Q: What does r2SCAN give for ZrCuZn in P-62m?
A: The interband ε2 at 0.5 eV is 45, the interband ε2 at 0.75 eV is 29, the interband ε2 at 1 eV is 24, the interband ε2 at 1.25 eV is 28, the interband ε2 at 1.5 eV is 34 and the interband ε2 at 2 eV is 28.